Calculated properties

rSCAN run on rhombohedral GeSb2Se2Te2 (R3m) (remark: doubtful: it includes the strain energy of another functional's geometry) finished: enthalpy of formation = -0.12 eV per atom
SevenNet-0 (machine-learned potential) run on orthorhombic FeNiB (Ima2) (remark: without LO-TO splitting) finished: highest Γ-point phonon frequency = 544 cm-1
PBE run on cubic CsKAgGaF6 (F-43m) finished: ρ_calc = 4.469 g/cm³, mean distance to the closest neighbouring atom = 2.233 angstrom, lattice parameter along the a axis = 8.832 angstrom, average distance from Cs to its 12 nearest neighbors = 3.134 angstrom, average distance from K to its 12 nearest neighbors = 3.134 angstrom
r2SCAN+rVV10 run on tetragonal ReNCl4 (rhenium nitride tetrachloride) (I4), point defect Cl_N^×, vs. pure elements, 24 atoms/cell (remark: doubtful: it includes the strain energy of another functional's geometry) finished: E_form = -0.89 eV
revPBE run on Cd2SSe (P4/mmm), (110) surface, 11.0 Å film (remark: doubtful: it includes the strain energy of another functional's geometry) finished: E_surf = 0.04 J m⁻²
PET-OMat-S (machine-learned potential) run on tetragonal LiSbSe2 (I41/amd) finished: enthalpy of formation = -0.62 eV per atom
PBE run on Fe3Al (Fm-3m), (110) surface, 4.1 Å film finished: mean distance to the closest neighbouring atom = 2.436 angstrom, separation of the film's two opposite outermost atomic planes = 2.258 angstrom, closest atom–atom distance = 2.390 angstrom
PBE run on orthorhombic TaWO4 (Cmmm), (100) surface plane, film thickness 14.0 Å (remark: doubtful: it includes the strain energy of another functional's geometry) finished: E_surf = 1.30 J m⁻²